Calculated properties

| compound | space group | functional | density of states within about 0.4 eV of the Fermi level [states/eV per atom] |
|---|---|---|---|
| Hf5Rh4Zn | P4/mmm | PBEsol | 0.736 |